First-principles data

We ran SevenNet-0 (machine-learned potential) on Sn2GeC (#122) and found that its C44 is 25.72 GPa, its Poisson's ratio (Voigt–Reuss–Hill average) is 0.370, its empirically predicted hardness HV is 3.279 GPa, its longitudinal sound speed in the polycrystalline material is 4.164 km/s, its polycrystalline shear wave velocity is 1.889 km/s and its Debye temperature from elastic constants is 226.4 K.

When WNi4Al (F-43m) is calculated with PBEsol, the C44 is 116.9 GPa, the Poisson's ratio (Voigt–Reuss–Hill average) is 0.322, the longitudinal sound speed in the polycrystalline material is 5.921 km/s, the polycrystalline shear wave velocity is 3.035 km/s and the Debye temperature from elastic constants is 445.2 K.

When Sc3VRu4 (#166) is calculated with PET-OMat-S (machine-learned potential), the C44 is 79.76 GPa, the Poisson's ratio (Voigt–Reuss–Hill average) is 0.321, the longitudinal sound speed in the polycrystalline material is 5.611 km/s, the polycrystalline shear wave velocity is 2.884 km/s and the Debye temperature from elastic constants is 383.9 K.

When Mo3V2 (P4/mmm) is calculated with SevenNet-l3i5 (machine-learned potential), the C44 is 37.23 GPa, the Poisson's ratio (Voigt–Reuss–Hill average) is 0.416, the longitudinal sound speed in the polycrystalline material is 5.978 km/s, the polycrystalline shear wave velocity is 2.262 km/s and the Debye temperature from elastic constants is 310.7 K.

When ordered TiTa0.5Nb0.5NiAl5 (#139) is calculated with MACE-MPA-0 (machine-learned potential), the C44 is 76.07 GPa, the Poisson's ratio (Voigt–Reuss–Hill average) is 0.293, the longitudinal sound speed in the polycrystalline material is 6.620 km/s, the polycrystalline shear wave velocity is 3.583 km/s and the Debye temperature from elastic constants is 481.4 K.

When Ta2VMn3 (P63/mmc) is calculated with MACE-MPA-0 (machine-learned potential), the C44 is 42.07 GPa, the Poisson's ratio (Voigt–Reuss–Hill average) is 0.379, the longitudinal sound speed in the polycrystalline material is 5.037 km/s, the polycrystalline shear wave velocity is 2.226 km/s and the Debye temperature from elastic constants is 313.7 K.

When HfPd5Al4 (P4/mmm) is calculated with PET-OMat-S (machine-learned potential), the C44 is 74.58 GPa, the Poisson's ratio (Voigt–Reuss–Hill average) is 0.368, the longitudinal sound speed in the polycrystalline material is 4.766 km/s, the polycrystalline shear wave velocity is 2.181 km/s and the Debye temperature from elastic constants is 295.2 K.

We ran PET-OMat-S (machine-learned potential) on NaCaSbCl6 (#149) and found that its C44 is 5.55 GPa, its Poisson's ratio (Voigt–Reuss–Hill average) is 0.317, its longitudinal sound speed in the polycrystalline material is 3.200 km/s, its polycrystalline shear wave velocity is 1.657 km/s and its Debye temperature from elastic constants is 178.9 K.